With r²SCAN on r²SCAN+rVV10 geometries, we obtain for a Br atom (bonded to 3 Ru of the surface; one of 2 alike) of reacted Br2 (split into 2 × Br (on Ru)) on clean Ru(0001) (adsorbed at a surface density of 0.99 × 10¹⁴ per cm²) (remark: other products may be lower) a Bader charge of Br (ground state) of -0.36 e, a Bader charge of Br (with the core hole, counting its charge) of 0.04 e and an adsorbate's gain of Bader electrons with the core hole (which overstates the charge transfer) of 0.63.

Calculations on interstitial bromine (Br_{i}) diffusion in molybdenum (Im-3m) (highest-lying saddle configuration for diffusion in 3D, bromine neighboured by 5 Mo, host molybdenum dislodged from lattice sites) with r2SCAN meta-GGA yield a Bader charge of Br of -0.77 e and a Bader volume of Br of 15.1 Å³.